Simulation summary

With r2SCAN+rVV10, we obtain for acetylacetone (enol) adsorbed on OH-terminated amorphous HfO2 (6.7 OH nm⁻²) (1.19 nm² cell) (remark: one patch of a glass that a learned potential made) a closest approach of the molecule's O to any surface Hf atom of 2.37 Å and a net molecular charge in the adsorbed state (Bader partitioning) of 0.01 e.